{"compound": "FeB-type lanthanum monosilicide", "system": "(010) slab, slab thickness = 7.9 Å", "method": "DFT-r2SCAN", "work function Φ [eV]": 2.78}
{"compound": "WTiC₂ (tungsten titanium carbide)", "space_group": "R3̄m, no. 166", "system": "(101̄0) slab, slab thickness = 3.5 Å", "method": "DFT-PBEsol", "work function Φ [eV]": 3.91}
{"compound": "FeCoPd intermetallic", "space_group": "I4mm, no. 107", "system": "(100) slab, slab thickness = 5.8 Å", "method": "DFT-PBE", "work function Φ [eV]": 4.57}
{"compound": "tantalum digermanide (TaGe₂)", "system": "(0001)-cut slab, thickness ≈ 9 Å", "method": "DFT-r2SCAN", "work function Φ [eV]": 4.42}
{"compound": "NiCu intermetallic", "system": "(001)-cut slab, film thickness ~8 Å, {311}-oriented with respect to the parent cubic axes", "method": "DFT-r2SCAN", "work function Φ [eV]": 4.67}
{"compound": "ScNbSe₂Te₂", "space_group": "Pmn2₁, no. 31", "system": "nanosheet, number of layers: 1", "method": "rVV10", "work function Φ [eV]": 5.11}
{"compound": "BaIn₂SiGe", "space_group": "I4mm, no. 107", "system": "(100) slab, slab thickness = 9.2 Å", "method": "DFT-r2SCAN", "work function Φ [eV]": 3.74}
{"compound": "LiFeSSe", "space_group": "P3m1, no. 156", "system": "(112̄0) slab, slab thickness = 7.0 Å", "method": "DFT-r2SCAN", "remark": "doubtful", "work function Φ [eV]": 4.82}
{"compound": "TiTaRe₂ intermetallic", "space_group": "Fm3̄m, no. 225", "system": "(110) slab, slab thickness = 6.7 Å", "method": "DFT (LDA)", "work function Φ [eV]": 5.01}
{"compound": "FeB-type titanium monosilicide", "system": "(001) slab, slab thickness = 9.9 Å", "method": "rev-vdW-DF2", "work function Φ [eV]": 4.25}
{"compound": "TaTi intermetallic", "space_group": "Pm3̄m, no. 221", "system": "(110) slab, slab thickness = 9.3 Å", "method": "DFT-PBE", "work function Φ [eV]": 4.51}
{"compound": "PtNiAl3", "space_group": "P3m1", "system": "(11-20) surface, 8.2 Å film", "method": "r2SCAN+rVV10", "work function Φ [eV]": 4.86}
{"compound": "LiAg2Cd", "space_group": "Fm-3m", "system": "(110) surface, 7.0 Å film", "method": "PBE+D3", "work function Φ [eV]": 3.95}
{"compound": "B2 CoAl", "space_group": "Pm-3m", "system": "(110) surface, 6.0 Å film", "method": "DFT-PBEsol", "work function Φ [eV]": 4.91}
{"compound": "Ti2NbN3", "space_group": "I4/mmm", "system": "(001) surface, 12.8 Å film", "method": "DFT-PBEsol", "work function Φ [eV]": 3.27}
{"compound": "HfZr intermetallic", "space_group": "P6̄m2, no. 187", "system": "(112̄0) slab, slab thickness = 4.8 Å", "method": "DFT-PBE", "work function Φ [eV]": 3.33}